Measurements on Mo on SiO2 (amorphous) find a Schottky barrier for electrons of 3.4 eV (film, 300 K, photoelectric threshold, metal into oxide, internal photoemission). Mo(110) on SiO2(001) (α-cristobalite structure) was studied in r2SCAN+rVV10 with HSE06 band edges, where its n-type Schottky barrier height equals 2.94 eV.
Within r2SCAN+rVV10 with HSE06 band edges, Cu(111) on a SrCaGe(100) substrate (remark: this method failed a lab check: a barrier's change between two metals on one substrate) is found to have an n-type Schottky barrier height of 0.637 eV and a p-type Schottky barrier height of 0.219 eV.
Within r2SCAN+rVV10 with HSE06 band edges, Pd(100) on a BaSrTi2O6(110) [perovskite (100)] substrate (remark: this method failed a lab check: a barrier's change between two metals on one substrate) is found to have an n-type Schottky barrier height of 0.530 eV and a p-type Schottky barrier height of 2.78 eV.
Ag3Sn(100) on a BaBiO3(001) substrate was studied in r2SCAN+rVV10 with HSE06 band edges (remark: this method failed a lab check: a barrier's change between two metals on one substrate), where its n-type Schottky barrier height equals 0.111 eV and its p-type Schottky barrier height equals 0.477 eV.
Within r2SCAN+rVV10 with HSE06 band edges, PtSb(10-11) on a MnO(100) substrate (remark: this method failed a lab check: a barrier's change between two metals on one substrate) is found to have an n-type Schottky barrier height of 1.37 eV and a p-type Schottky barrier height of 1.64 eV.
ScSi(111) on a cubic C(110) substrate was studied in r2SCAN+rVV10 with HSE06 band edges (remark: this method failed a lab check: a barrier's change between two metals on one substrate), where its n-type Schottky barrier height equals 4.10 eV and its p-type Schottky barrier height equals 1.21 eV.
When Au on InP is measured, the Schottky barrier for electrons is 0.52 eV ((110) face, 300 K, n-type, vacuum-cleaved surface, photoresponse) and the Schottky barrier for holes is 0.76 eV (300 K, vacuum cleaved, C-V). Au(110) on an InP(110) substrate was studied in r2SCAN+rVV10 with HSE06 band edges (remark: this method failed a lab check: a barrier's change between two metals on one substrate), where its n-type Schottky barrier height equals 0.387 eV and its p-type Schottky barrier height equals 0.995 eV.
When Pt on SiO2 (amorphous) is measured, the Schottky barrier for electrons is 4.3 eV (film, 300 K, photoelectric threshold, metal into oxide, internal photoemission). Within r2SCAN+rVV10 with HSE06 band edges, Pt(111) on SiO2(001) (α-cristobalite structure) is found to have an n-type Schottky barrier height of 4.14 eV.
As measured, Ni on HfO2 has a Schottky barrier for electrons of 3.4 eV (ALD film on (100) Si, internal photoemission). Ni(100) on a tetragonal HfO2(100) substrate, coincidence cell 3 was studied in r2SCAN+rVV10 with HSE06 band edges (remark: this method failed a lab check: a barrier's change between two metals on one substrate), where its n-type Schottky barrier height equals 2.50 eV and its p-type Schottky barrier height equals 3.80 eV.
Within r2SCAN+rVV10 with HSE06 band edges, Sb(0001) on TiO2(101) (rutile structure) is found to have an n-type Schottky barrier height of 0.496 eV.
Within r2SCAN+rVV10 with HSE06 band edges, YGe(111) on a Te2SO7(010) substrate (remark: this method failed a lab check: a barrier's change between two metals on one substrate) is found to have an n-type Schottky barrier height of 2.41 eV and a p-type Schottky barrier height of 2.42 eV.
Rh(001) on CaWO4(112) was studied in r2SCAN+rVV10 with HSE06 band edges, where its n-type Schottky barrier height equals 1.68 eV.
Ru(0001) on Sr-terminated SrHfO3(101) was studied in r2SCAN+rVV10 with HSE06 band edges, where its n-type Schottky barrier height equals 2.62 eV.
PdCu3(110) on a SrIn2P2(0001) substrate was studied in r2SCAN+rVV10 with HSE06 band edges (remark: this method failed a lab check: a barrier's change between two metals on one substrate), where its n-type Schottky barrier height equals 0.685 eV and its p-type Schottky barrier height equals 0.318 eV.
Within r2SCAN+rVV10 with HSE06 band edges, Pm-3m NdCd(100) on P63/m Si3N4(10-10) (remark: this method failed a lab check: a barrier's change between two metals on one substrate; 4f levels left out) is found to have an n-type Schottky barrier height of 3.22 eV and a p-type Schottky barrier height of 2.57 eV.
Within r2SCAN+rVV10 with HSE06 band edges, Co2FeAl(110) on an AgIn5Se8(001) substrate (remark: this method failed a lab check: a barrier's change between two metals on one substrate) is found to have an n-type Schottky barrier height of 0.491 eV and a p-type Schottky barrier height of 0.690 eV.
Within r2SCAN+rVV10 with HSE06 band edges, MoP2(010) on a Ca2SiO4(110) substrate (remark: this method failed a lab check: a barrier's change between two metals on one substrate) is found to have an n-type Schottky barrier height of 4.99 eV and a p-type Schottky barrier height of 0.939 eV.
Fm-3m AcH2(110) on F-43m GaAs(110) was studied in r2SCAN+rVV10 with HSE06 band edges (remark: this method failed a lab check: a barrier's change between two metals on one substrate), where its n-type Schottky barrier height equals 0.788 eV and its p-type Schottky barrier height equals 0.518 eV.
Within r2SCAN with HSE06 band edges, the interface between YSi and CdSe(10-10) (remark: this method failed a lab check: a barrier's change between two contacts on one III–V crystal; this method failed a lab check: a barrier's change between two nitrides or other such compounds on Si or Ge) is found to have an n-type Schottky barrier height of -0.455 eV and a p-type Schottky barrier height of 1.87 eV.
TaC(100) on a GaAs(110) substrate was studied in r2SCAN+rVV10 with HSE06 band edges (remark: this method failed a lab check: a barrier's change between two metals on one substrate), where its n-type Schottky barrier height equals 0.928 eV and its p-type Schottky barrier height equals 0.378 eV.
Within r2SCAN with HSE06 band edges, the interface between HfGe2 and SiGe(100) is found to have an n-type Schottky barrier height of 0.584 eV and a p-type Schottky barrier height of 0.451 eV.
Pd4Se(100) on a CaZn2P2(10-11) substrate was studied in r2SCAN+rVV10 with HSE06 band edges (remark: this method failed a lab check: a barrier's change between two metals on one substrate), where its n-type Schottky barrier height equals 0.964 eV and its p-type Schottky barrier height equals 0.533 eV.
hexagonal C(0001) on a ZnPdF6(0001) substrate was studied in r2SCAN+rVV10 with HSE06 band edges (remark: this method failed a lab check: a barrier's change between two metals on one substrate), where its n-type Schottky barrier height equals 0.422 eV and its p-type Schottky barrier height equals 3.48 eV.
Within r2SCAN+rVV10 with HSE06 band edges, Pmn21 WTe2(001) on F-43m BeSe(111)B, fit 4 (remark: this method failed a lab check: a barrier's change between two metals on one substrate) is found to have an n-type Schottky barrier height of 2.69 eV and a p-type Schottky barrier height of 0.643 eV.